Simulation summary

r²SCAN molecular dynamics run on p(2×2)-reconstructed clean Si(100) with buckled dimers, one impact of a neutral 25 eV H atom, incidence along the surface normal, impact parameter 1.79 Å with respect to first-layer Si and 0.84 Å with respect to Si at 1.4 Å depth, surface temperature 0 K, depth counted downward from the top host atom (remark: the pseudopotentials make the closest collision's repulsion too low; one trajectory, not a mean) finished: distance from the projectile to its nearest atom (at 5.6 fs) = 0.99 Å, distance from the projectile to its nearest atom (at 6.6 fs) = 1.35 Å, distance from the projectile to its nearest atom (at 19.1 fs) = 1.53 Å, distance from the projectile to its nearest atom (at 32.2 fs) = 1.30 Å, distance from the projectile to its nearest atom (at 35.6 fs) = 0.72 Å, distance from the projectile to its nearest atom (at 45.7 fs) = 1.09 Å
r²SCAN molecular dynamics run on HF-dosed α-quartz SiO₂(0001) (9.7 geminal silanols nm⁻², 5.6 HF nm⁻²), one impact of a neutral 50 eV Ar atom, normally incident, aim offset 0.1 Å from the highest Si atom, line passing O (3.1 Å above the top) at 0.63 Å and H (2.6 Å above the top) at 0.63 Å, slab 0 K, depth origin at the host's highest atom, increasing downward, negative above (remark: one trajectory, not a mean) finished: distance from the projectile to its nearest atom (at 25.7 fs) = 1.95 Å, distance from the projectile to its nearest atom (at 33.1 fs) = 2.00 Å, distance from the projectile to its nearest atom (at 48.7 fs) = 1.99 Å, distance from the projectile to its nearest atom (at 99 fs) = 2.89 Å, distance from the projectile to its nearest atom (at 202.9 fs) = 2.52 Å, distance from the projectile to its nearest atom (at 243.6 fs) = 3.69 Å
r²SCAN molecular dynamics run on fluorinated monoclinic HfO2(-111), with 18.3 F per nm², one impact of a neutral 75 eV Ar atom, incident along the normal, aimed at a point 0.1 Å from the middle of the widest gap between the top atoms, on a line that passes 1.73 Å from F 1.0 Å above the top and 1.85 Å from F 0.3 Å above the top, slab at 0 K, depths below the host's highest atom, negative above it (remark: one trajectory, not a mean) finished: distance from the projectile to its nearest atom (at 0.7 fs) = 3.41 Å, distance from the projectile to its nearest atom (at 4.1 fs) = 2.87 Å, distance from the projectile to its nearest atom (at 7.5 fs) = 2.39 Å, distance from the projectile to its nearest atom (at 11 fs) = 2.02 Å, distance from the projectile to its nearest atom (at 14.5 fs) = 1.82 Å, distance from the projectile to its nearest atom (at 19.5 fs) = 1.31 Å
r²SCAN molecular dynamics run on restructured amorphous Si₃N₄ with fluorine and NH, one impact of a neutral 25 eV Ne atom, incident along the surface normal, aim point 0.1 Å from the topmost Si, trajectory 0.69 Å from F (0.6 Å above the top) and 0.10 Å from Si (0.8 Å below the top), T = 0 K, depth measured down from the topmost host atom (negative above) (remark: one trajectory, not a mean; a learned potential made the glass) finished: distance from the projectile to its nearest atom (at 31.6 fs) = 1.79 Å, distance from the projectile to its nearest atom (at 40.6 fs) = 2.16 Å, distance from the projectile to its nearest atom (at 49.6 fs) = 1.90 Å, distance from the projectile to its nearest atom (at 64.6 fs) = 1.90 Å, distance from the projectile to its nearest atom (at 87.1 fs) = 3.08 Å